Computed values

Crystal  Symmetry  observed  Theory  Remark  Formation energy per atom [eV/atom]
Sr2HfZrO6  P4/mcc  -  PBE  -  -3.34
Zn2ZrSiO6  R3  -  MACE-MPA-0 (machine-learned potential)  -  -2.42
K2Fe2As2O9  P-1  -  PBE+U  -  -1.86
Al2Ga3N3Sb2  R3m  -  LDA  -  -0.34
NiCo2CuAl2  P-4m2  -  PET-OMat-S (machine-learned potential)  -  0.15
SnSe2  I-42d  SnSe2 (P-3m1): formation enthalpy = -0.4308 eV/atom (298 K)  r²SCAN  doubtful: it includes the strain energy of another functional's geometry  -0.38
AgLi3H8N4  I-4  -  PET-OMAD-S (machine-learned potential)  -  -0.41
SrZnRuO4  I4mm  -  r²SCAN  -  -1.55
HfRuN2  P-3m1  -  LAK  doubtful: it includes the strain energy of another functional's geometry  -0.41
Ga2SbBi  P4mm  -  PET-OMat-S (machine-learned potential)  doubtful: it includes the strain energy of another functional's geometry  0.07
InGaZnO4  R3m  -  MACE-MPA-0 (machine-learned potential)  -  -1.80
TaNbSe5  I4mm  -  LDA  -  -0.15